We ran r2SCAN+rVV10 on a surface W atom (bonded to 10 W, and to 2 C of the adsorbate; 0.1 Å above the adsorbate-free surface's top heavy atom; one of 2 alike) beside intact adsorbed benzotriazole on bare W(110) slab (surface concentration Γ = 0.88 nm⁻²) and found that its shortest bond length W-W is 2.74 Å, its longest bond length W-W is 3.20 Å, its shortest bond length W-C (to the adsorbate) is 2.23 Å and its longest bond length W-C (to the adsorbate) is 2.62 Å.